- SrCaPb (Pnma), (100) surface, against: Si: band alignment (HSE06, as a correction to r2SCAN+rVV10) (remark: about 0.8 eV more on a face of like energy) energy barrier for hole transfer from silicon calculated with the HSE06 hybrid functional -3.17 eV, HSE06 carrier barrier min(ΔE_c, ΔE_v) from Si -3.17 eV
- BaSSe₂ (P4̄2₁m, #113): HSE06 hybrid DFT calculated VBM–CBM gap 1.9 eV